Simulation summary

Sr₂HfZrN₄ (R3̄m) (temperature: 300) was studied in derived from AMSET without the carriers' screening of phonons (r2SCAN's bands fitted to HSE06's, with spin-orbit coupling), and from the phonons' Boltzmann equation (r2SCAN), where its peak dimensionless figure of merit for electron carriers at 300 K with the calculated phonon thermal conductivity κph equals 0.08. Within derived from AMSET without the carriers' screening of phonons (r2SCAN's bands fitted to HSE06's, with spin-orbit coupling), and from the phonons' Boltzmann equation (r2SCAN), Ba₂SiAs₄ (I4̄2d) (temperature: 300) is found to have a peak dimensionless figure of merit for electron carriers at 300 K with the calculated phonon thermal conductivity κph of 0.23. Within derived from AMSET without the carriers' screening of phonons (r2SCAN's bands fitted to HSE06's, with spin-orbit coupling), and from the phonons' Boltzmann equation (r2SCAN+rVV10), Tl₂SeS (P4/mbm) (temperature: 300) is found to have a peak dimensionless figure of merit for electron carriers at 300 K with the calculated phonon thermal conductivity κph of 0.31. Te4S (C2) was studied in derived from AMSET without the carriers' screening of phonons (r2SCAN's bands fitted to HSE06's, with spin-orbit coupling), and from the phonons' Boltzmann equation (r2SCAN+rVV10), where its peak dimensionless figure of merit for electron carriers at 300 K with the calculated phonon thermal conductivity κph equals 0.30.